{"compound": "CaPd₆Sn₆", "space_group": "Immm, orthorhombic", "method": "r²SCAN", "number of 4d electrons per palladium atom in filled states": 9.4, "centroid of the occupied Pd 4d PDOS (E_F = 0) [eV]": -3.31, "number of 5s electrons per tin atom in filled states": 1.5, "centroid of the occupied Sn 5s PDOS (E_F = 0) [eV]": -7.58, "number of 5p electrons per tin atom in filled states": 2.7, "centroid of the occupied Sn 5p PDOS (E_F = 0) [eV]": -3.37}